Simulation summary

compound & space group & case & functional & remark & result \\
\hline
hexagonal NNb & P-6m2 & point defect W_i & optB86b-vdW on r²SCAN geometries & not checked against measurements & impurity formation energy of W with μ_W = E_bulk(W) 12.25 eV \\
neutral Ar atom interacting with a neutral Xe atom in vacuum & - & lowest-energy electronic solution found, classical scattering integral over the repulsive part of the pair potential, Ar impact on Xe at rest, energy as E_lab & scalar-relativistic r²SCAN & this method missed its lab check on noble gases' repulsion below 80 eV & nuclear stopping cross-section S_n(E) at E = 130 eV 245 eV Å²; nuclear stopping cross-section S_n(E) at E = 391 eV 419 eV Å²; nuclear stopping cross-section S_n(E) at E = 1304 eV 675 eV Å²; nuclear stopping cross-section S_n(E) at E = 3913 eV 977 eV Å² \\
bond-breaking step that turns adsorbed AlFI3 into adsorbed AlI3 plus fluorine adatom on Al/Rh-terminated RhAl(110) & - & - & harmonic transition-state theory on rev-vdW-DF2 & this method missed its lab check on barriers; only an estimate, as no saddle converged; further bonds break past the saddle & log10 of the reverse rate constant in s⁻¹ at 300 °C, per site at unit coverages 10.3 \\
amorphous Al2O3 with 7.2 F per nm² & - & etch step HBr(g) → Br (on 1 Al) + H (on 1 O) (HBr splitting its H-Br bond, starting over Al and O), 1.11 nm² cell & r²SCAN+rVV10 & a surface atom is also pulled from its site; one patch of a glass that a learned potential made; the surface is metastable, as it has a lower form; charges from the smooth valence density & total Bader charge of the gas-derived atoms in the adsorbed product state -0.09 e \\
surface decomposition of SiBrCl3* to SiBrCl2* + Cl* on the Si termination of Mo5Si3(110) & - & - & RPBE//rev-vdW-DF2 & - & transition-state energy relative to the gas-phase reactant 1.06 eV \\
amorphous In-Ga-Zn oxide (In:Ga:Zn = 5:1:6) & - & O atom (neighbours In at 2.06 Å (which has 4 O), Zn at 2.10 Å (4 O), In at 2.19 Å (6 O), In at 2.32 Å (5 O)), defect-free, quenched sample 4, 1 eV broadening, energy scale calibrated to ZnO's measured peak & r²SCAN with a full core hole & such values missed their lab check; a learned potential made the glass & oxygen K-edge XAS onset (0.25 Mb cross-section threshold) 531.07 eV; intensity-weighted mean energy of the O K-edge absorption (528–548 eV) 538.31 eV; photon energy of the 1st of 2 absorption maxima at the oxygen K edge 532.9 eV; energy position of oxygen K-edge XANES peak 2 of 2 538.2 eV \\
Pca2₁ Hf0.5Zr0.5O2 with 12.5% Gd on cation sites, compensated by vacancies on 3.12% of O sites & - & zero stress, single Hf14Zr14Gd4O62 SQS, homogeneous polarization switching via Pbcm, O ions crossing the cation planes & r²SCAN+rVV10 & 4f levels left out & average volume per cation in the transition-state structure 33.87 Å³; computed electronic band gap (at the transition state) 3.70 eV \\
decomposition of surface-bound CH3CHCHC to surface-bound CH3CCHC and hydrogen adatom on Rh(111) & - & - & rev-vdW-DF2 & this method missed its lab check & activation barrier relative to the adsorbed reactant 0.57 eV \\
the gas-phase ligand exchange Zn(C2H5)2 + Si2H6 → ZnH(C2H5) + CH3CH2SiH2SiH3 & - & - & ωB97M-V//ωB97X-D3(BJ) & not checked against measurements & activation enthalpy ΔH‡ at 298 K for the singlet pathway from isolated reactants 123.1 kJ mol⁻¹ \\
BCl3 adsorbed on W(110), with half a layer of O in threefold hollows (2×1) & - & coverage 0.88 per nm², intact & rev-vdW-DF2 & not checked against measurements; at best metastable, as a reacted form is lower in r2SCAN+rVV10 & adsorbate binding energy E_b (more negative = stronger binding) -0.84 eV \\
the gas-phase reaction CoCp(C2H4)2 + NH3 → Co(NH2)(C2H4)2 + CpH & - & - & ωB97M(2)//ωB97M-V & not checked against measurements; far from the other functionals; the products need a change of spin; the barrier from the reactants' complex may be much higher & single-step enthalpy barrier at 298 K from separated reactants 364.5 kJ mol⁻¹ \\
O/diamond(100), coverage 23.7 O nm⁻², adsorbed on the clean 2×1 reconstruction with symmetric dimers & - & reaction H2O(g) → O(surface) + H2(g), lateral cell area of 1.01 nm² & r²SCAN+rVV10 & this method missed its lab check on metals; a rebuilt layer, which a real surface needn't reach; r2SCAN+rVV10's magnetism here may be an artefact & average reaction energy from zero to this coverage -0.08 eV \\
InGaZnO4 (R3m) with Zr on 11.1% of the Zn sites (1.4×10²¹ cm⁻³) & - & crystal with Ga and Zn in separate layers, periodic array of neutral dopants, at the undoped r2SCAN lattice, no spin-orbit coupling & r2SCAN & not checked against measurements & average energy of the resonant Zr d level in the conduction band (VBM = 0) 4.90 eV; offset from the valence band maximum to the low-energy edge of the zirconium d resonance in the conduction band 4.74 eV; upper edge of the zirconium d resonance in the conduction band with respect to the valence-band maximum 5.08 eV; occupancy of the Zr d level in the conduction band 0.0 %; percentage zirconium character of the resonant Zr d level in the conduction band 61 % \\
OH⁺ + AsO + 2e⁻ fragmentation channel of gas-phase AsO(OH) under electron impact & - & - & CCSD(T)//ωB97X-D3(BJ) & not checked against measurements & thermodynamic energy threshold E_thr at 0 K 16.87 eV \\
Ga-doped 4H-SiC (P6₃mc, 1.3×10²¹ cm⁻³, 2.78% of Si sites substituted) & - & neutral impurity under periodic boundary conditions, hexagonal-layer site surrounded by 4 C, site-symmetry group 3m, cell held at the undoped r2SCAN lattice, without spin-orbit coupling & LAK on r²SCAN geometries & not checked against measurements; another form is close in energy, and other methods may prefer it & dopant-induced shift of the lowest CBM sublevel 0.064 eV; spectral weight of the lowest sublevel of the split CBM 85 %; doping-induced shift of the second-lowest level of the split conduction band edge 0.270 eV; unfolded spectral weight of the second-lowest component of the split conduction band minimum 14 % \\
perovskite SrTiO3 with 4 Y for Sr and 4 Al for Ti in 8 formula units & - & one quasi-random cell, stress-free, space group P1 & DD-PBE0 on r²SCAN+rVV10 geometries & not checked against measurements & computed electronic band gap 4.39 eV \\
Te-substitutional Mo in freestanding ML 2H-MoTe2 & - & - & HSE06 & the spin is unsure; may be a broken-symmetry spin state; such sites, shapes and spins missed their lab check & N_↑ − N_↓ (q = -2) 2 μB \\
perovskite SrTiO3:Ge (1 Ge_Ti per 4 f.u.) & - & unstressed P4/m structure & DD-PBE0 on r²SCAN+rVV10 geometries & not checked against measurements & computed electronic band gap 3.54 eV \\
non-crystalline Si3N4 & - & reaction Si-N + NH3 → Si-NH2 + H-N of one molecule with one Si-N bond, attack on the Si of an SiN4 unit at one 1.8 Å bond chosen for a low saddle point, leaving N shared by 3 Si at 114° and 115° to that bond & transition-state theory on r²SCAN+rVV10 & not checked against measurements; a learned potential made the glass; other bonds change too; may be several orders of magnitude too high; the attacked bond doesn't fully break; no tunnelling or back reaction & log₁₀ k_eff (effective rate per bond in s⁻¹, equilibrium with 1 bar gas, 25 °C) -13.8 \\
F⁻-assisted Ge–Si hydrolysis step in the aqueous etching of SiGe (modeled by the GeH2(SiH3)-SiH3 cluster) & - & 1 M etchant, +3 explicit H2O, direct reaction, no adduct formed & ωB97M-V/SMD//B3LYP-D4 & this method missed its lab check; the change with temperature is unreliable; rough, as its top isn't a saddle; ωB97M-V's barriers for Ge and SiGe are far above those from measured etch rates & Gibbs free energy of activation ΔG‡ at 80 °C for the greatest climb from the reactants or any previously reached minimum 183.8 kJ mol⁻¹; log10(k_Eyring/s⁻¹) per bond at 80 °C with 1 mol/L etchant -14.3 \\
gas-phase ion-pair formation e⁻ + Mo(NtBu)2(OH)2 → Mo(NtBu)(OH)2⁻ + NtBu⁺ (rearranged) + e⁻ & - & - & r²SCAN-D4//ωB97X-D3(BJ) & not checked against measurements & thermodynamic energy threshold E_thr at 0 K 9.73 eV \\
trigonal In3Ni2 & P-3m1 & r2SCAN-relaxed structure & LAK + Boltzmann transport with a constant mean free path & the same calculation in r2SCAN missed its lab check & apparent carrier conc. n_Hall at 295 K (from magnitude of avg. R_H) 2.45 ×10²² cm⁻³; μ_H/λ at 295 K (mean free path λ in nm) 1.66 cm² V⁻¹ s⁻¹ \\
wurtzite GaN alloyed with B at 16.7% of the cation sites & - & (0001) film under -2% biaxial strain, one quasirandom Ga40B8N48 supercell, lowest of the unconstrained polarization-reversal paths found, 48 f.u. reversed & LDA & not checked against measurements & barrier height for polarization switching 123.7 meV per formula unit \\
hydroxyl-covered wurtzite-type ZnO(0001) bearing 5.6 bridge-bonded OH groups per square nanometer & - & Hf atom (in C6H18HfN3; bonded to 3 N, and to 2 O of the surface) of the adsorbed product of the step O-H* + Hf(NMe2)4 → O-Hf(NMe2)3* + HNMe2, adsorbed at a surface density of 0.92 × 10¹⁴ per cm² & PBEsol ΔSCF on r²SCAN+rVV10 geometries & not checked against measurements; the slab has an unscreened polarization field; the product may have lower forms; less sure for a transition metal in a compound & Hf 4f7/2 core-level binding energy shift relative to hafnium bonded to 4 nitrogen atoms in gas-phase tetrakis(dimethylamido)hafnium -1.62 eV \\
Langmuir–Hinshelwood step TiHI3* + H* → TiI3* + H2* on the Al-terminated (110) face of γ-TiAl & - & - & RPBE//rev-vdW-DF2 & this method puts whole depositions too far uphill & reaction energy with each species adsorbed separately 0.77 eV \\
the gas-phase dissociation PPhCl2⁻ → PPhCl⁻ + Cl & - & - & ωB97M-V//ωB97X-D3(BJ) & not checked against measurements & energy of dissociation at 0 K 2.74 eV \\
Si(111) capped by a monolayer of F, one on each topmost Si & - & etch step (*Si)3SiF + CF3(g) → (*Si)2SiF(CF3) + *Si• (CF3• breaking the Si-Si back bond), lateral cell area of 1.15 nm² & RPBE//r²SCAN+rVV10 & not checked against measurements; its electronic state is in doubt & reaction energy referenced to the separated reactants 0.64 eV \\
Si–N bond cleavage in Si(CH3)(NH2)2-NHSiH3 (a cluster model of SiCN) by HF in aqueous solution & - & 3 additional explicit H₂O, etchant at 1 mol L⁻¹, alternative pathway (associative) rather than the lowest found & PBE0-D3(BJ)/SMD//B3LYP-D4 & this method missed its lab check; ωB97M-V's Si-N barriers are far below those from measured etch rates & Gibbs free energy of activation ΔG‡ at 25 °C for the greatest climb from the reactants or any previously reached minimum 64.9 kJ mol⁻¹ \\
amorphous oxide with a metal composition of In:Ga:Zn = 10:1:1 & - & In atom (bonded to 5 O at 2.08 to 2.43 Å), no defects, quench #3 & r2SCAN & such values missed their lab check, which had only other elements; a learned potential made the glass & ¹¹⁵In quadrupole coupling C_Q (eQV_zz/h) -232 MHz; η (EFG) 0.50 \\
the gas-phase dissociative ionization e⁻ + VS2 → VS + S⁺ + 2 e⁻ & - & - & B2GP-PLYP-D3(BJ)//ωB97X-D3(BJ) & not checked against measurements; spin-contaminated & thermodynamic energy threshold E_thr at 0 K 14.46 eV \\
interstitial O near the interface of amorphous Al2O3 on amorphous InGaZnO4 & - & 0.5 Å into the amorphous InGaZnO4 from interface 1, bonded to 1 O at charge +2, bonded to 2 Ga + 1 Zn at charge -2, Fermi level at the VBM of amorphous InGaZnO4, against O2 molecules & HISS & one site in one model; not checked against measurements & formation energy (q = +2) -2.00 eV; formation energy (q = +1) -0.50 eV; formation energy (q = 0) 1.18 eV \\
cubic Al & Fm-3m & under uniaxial strain perpendicular to (111), in-plane lattice parameters fixed & r2SCAN & - & length of the most stretched Al–Al bond at 0% tensile strain 2.820 angstrom; length of the most stretched Al–Al bond at 1.2% tensile strain 2.843 angstrom; length of the most stretched Al–Al bond at 3% tensile strain 2.877 angstrom; length of the most stretched Al–Al bond at 6% tensile strain 2.934 angstrom; length of the most stretched Al–Al bond at 9% tensile strain 2.992 angstrom; length of the most stretched Al–Al bond at 12% tensile strain 3.050 angstrom \\